Calculated properties

Sr2Sb2S5 (space group P21/c, monoclinic) by r²SCAN+rVV10 => ΔHf -1.31 eV/atom
W2Ni5Pt5 (space group C2/m, monoclinic) by DFT (r2SCAN) => ΔHf -0.15 eV/atom
Nd2Cu2Cd (space group P4/mbm, tetragonal) by DFT (r2SCAN) => ΔHf -0.26 eV/atom
Sc6In5Ga (space group Cmmm) by DFT (r2SCAN) => ΔHf -0.56 eV/atom